Calculated properties

With r²SCAN, we obtain for neutral v_{Zr} (16-fold site) in monoclinic Zr4ZnO2 [P21/m] (28-atom cell, from the pure elements) an E_f of 2.2 eV.